crystal & space group & system & method & electron work function [eV] \\
\hline
NiAg(10$\bar{1}$0) slab & R$\bar{3}$m, rhombohedral & 3.9-Å-thick slab & LDA & 5.03 \\